Simulation summary

| Formula | Symmetry | Case | Method | Result |
|---|---|---|---|---|
| BaLa2Nb2O9 | No. 139 | +1% uniaxial strain along [100] | HSE06 | computed minimum vertical band gap 3.178 eV; E(ε) − E(0) 1.100 meV atom⁻¹; σ (uniaxial, tension positive) 2.626 GPa |
| KNa2VO4 | No. 121 | - | HSE06 | computed minimum vertical band gap 5.634 eV; directionally averaged hole effective mass (harmonic mean) 3.978 m₀ |